DFT results

Calculations on the C_Ga defect in beta-gallium oxide (C2/m) (4i Wyckoff site, 4 O neighbours, mean distance 1.85 Å) with DD-RSH-CAM yield a C–O nearest-neighbour bond length for charge +1 of 1.26 Å and a C off-site displacement, q = +1 of 0.55 Å. With DD-RSH-CAM, we obtain for interstitial C in cubic Y2O3 (Ia-3) a C–O nearest-neighbour bond length for charge +4 of 1.25 Å, a C–O nearest-neighbour bond length for charge +2 of 1.29 Å, a C–O nearest-neighbour bond length for charge +1 of 1.41 Å, a C–O nearest-neighbour bond length for charge 0 of 1.29 Å, a C–O nearest-neighbour bond length for charge -1 of 1.36 Å and a C–O nearest-neighbour bond length for charge -2 of 1.48 Å. Calculations on C on Cu's site in Cu2O (Pn-3m) with DD-RSH-CAM (remark: this charge state isn't settled) yield a C–O nearest-neighbour bond length for charge +2 of 1.30 Å and a C off-site displacement, q = +2 of 0.80 Å. Calculations on the C_O defect in rhombohedral barium titanate (R3m) with DD-RSH-CAM (remark: this charge state isn't settled) yield a C–O nearest-neighbour bond length for charge +6 of 1.26 Å, a C off-site displacement, q = +6 of 3.07 Å, a C–O nearest-neighbour bond length for charge +4 of 1.26 Å, a C off-site displacement, q = +4 of 0.85 Å, a C–O nearest-neighbour bond length for charge +1 of 1.37 Å and a C off-site displacement, q = +1 of 0.29 Å. Calculations on the C_Zn defect in ZnO (zinc oxide) with r²SCAN yield a C–O nearest-neighbour bond length for charge +2 of 1.31 Å and a C off-site displacement, q = +2 of 0.59 Å. With HSE06, we obtain for the C_O defect in α-quartz germanium dioxide (P3_121) (remark: this charge state isn't settled) a C–O nearest-neighbour bond length for charge +4 of 1.11 Å, a C off-site displacement, q = +4 of 1.09 Å, a C–O nearest-neighbour bond length for charge +2 of 1.19 Å, a C off-site displacement, q = +2 of 0.40 Å, a C–O nearest-neighbour bond length for charge 0 of 1.20 Å and a C off-site displacement, q = 0 of 0.36 Å. With r²SCAN, we obtain for the C_Ti defect in tetragonal lead titanate a C–O nearest-neighbour bond length for charge +2 of 1.26 Å, a C off-site displacement, q = +2 of 1.04 Å, a C–O nearest-neighbour bond length for charge 0 of 1.27 Å and a C off-site displacement, q = 0 of 1.02 Å. With DD-RSH-CAM, we obtain for the C_Y defect in yttrium aluminum garnet (YAG) a C–O nearest-neighbour bond length for charge +1 of 1.26 Å, a C off-site displacement, q = +1 of 1.62 Å, a C–O nearest-neighbour bond length for charge 0 of 1.35 Å, a C off-site displacement, q = 0 of 1.36 Å, a C–O nearest-neighbour bond length for charge -1 of 1.35 Å and a C off-site displacement, q = -1 of 0.90 Å. Calculations on the C_O defect in ferroelectric lithium tantalate (R3c) with r²SCAN yield a C–O nearest-neighbour bond length for charge +4 of 1.30 Å, a C off-site displacement, q = +4 of 1.65 Å, a C–Ta nearest-neighbour bond length for charge -2 of 1.89 Å and a C off-site displacement, q = -2 of 0.11 Å. With DD-RSH-CAM, we obtain for the C_W defect in WO3 (tungsten trioxide) (P2_1/c) a C–O nearest-neighbour bond length for charge +2 of 1.24 Å, a C off-site displacement, q = +2 of 1.52 Å, a C–O nearest-neighbour bond length for charge -2 of 1.25 Å and a C off-site displacement, q = -2 of 1.26 Å. With r²SCAN, we obtain for the C_i defect in tausonite (strontium titanate) (remark: the perfect host is probably unstable at 0 K; this charge state isn't settled) a C–O nearest-neighbour bond length for charge +4 of 1.29 Å, a C–O nearest-neighbour bond length for charge -1 of 1.33 Å and a C–O nearest-neighbour bond length for charge -2 of 1.39 Å. Calculations on the C_Hf defect in ordered Hf0.5Zr0.5O2 (P2_1) (alloy with ordered site occupancies) with DD-RSH-CAM yield a C–O nearest-neighbour bond length for charge -3 of 1.36 Å, a C off-site displacement, q = -3 of 1.58 Å, a C–O nearest-neighbour bond length for charge -4 of 1.37 Å and a C off-site displacement, q = -4 of 1.67 Å.